{"compound": "triclinic SrPS₄", "space_group": "P1̄", "method": "WC", "orientationally averaged effective hole mass (harmonic average) [mₑ]": 0.743}
{"compound": "cubic Ar", "space_group": "Im3̄m", "system": "at a pressure of 2 GPa", "method": "optB86b-vdW", "remark": "doubtful", "orientationally averaged effective hole mass (harmonic average) [mₑ]": 1.849}
{"compound": "hexagonal InB₂N₃", "space_group": "P6₃/m", "method": "rVV10", "orientationally averaged effective hole mass (harmonic average) [mₑ]": 1.768, "elastic stiffness coefficient c11 [GPa]": 572.2, "elastic stiffness coefficient c12 [GPa]": 238.7, "elastic stiffness coefficient c13 [GPa]": 3.30, "elastic stiffness coefficient c33 [GPa]": 40.19}
{"compound": "CuScBrI3", "space_group": "P1", "method": "r2SCAN+rVV10", "orientationally averaged effective hole mass (harmonic average) [mₑ]": 1.744}
{"compound": "monoclinic C₁₂H₈AgN₅O₃", "space_group": "C2", "system": "at a pressure of 3 GPa", "method": "r2SCAN+rVV10", "orientationally averaged effective hole mass (harmonic average) [mₑ]": 3.809}
{"compound": "monoclinic BiO₂", "space_group": "C2/c", "method": "GGA-PBEsol", "orientationally averaged effective hole mass (harmonic average) [mₑ]": 1.819}
{"compound": "trigonal ZrSiC₂", "space_group": "P3m1", "system": "(0001)-plane biaxial strain: +1.5%, cell clamped out of plane", "method": "revTPSS", "orientationally averaged effective hole mass (harmonic average) [mₑ]": 0.349}
{"compound": "rhombohedral Ca₂NCl", "space_group": "R3̄m", "system": "under +4.5% shear between [11̄00] and [112̄0]", "method": "LDA (VWN)", "remark": "doubtful", "orientationally averaged effective hole mass (harmonic average) [mₑ]": 2.091}